Crystal; Symmetry; Functional; Result
YOs3B2; #74; DFT-r2SCAN; ΔE_f -0.37 eV per atom
Ba2VWO6; #123; r²SCAN+U; calculated lowest direct bandgap 1.09 eV